Hg2Mg2Zn2SSe5 (Cm) by HSE12 (remark: doubtful: it includes the strain energy of another functional's geometry) → alloy formation enthalpy from the Cm parent compounds Hg₂Zn₄SSe₅ and Hg₂Mg₄SSe₅ 3.845 meV per atom